Computed values

MACE-MPA-0+D3(BJ) (machine-learned potential) predicts that Br$_6$CsPb$_2$Rb in No. 123 (+1.2% shear deformation between [110] and [001]) has a strain energy of 0.069 meV atom⁻¹ and a σ$_{shear}$ of 0.045 GPa.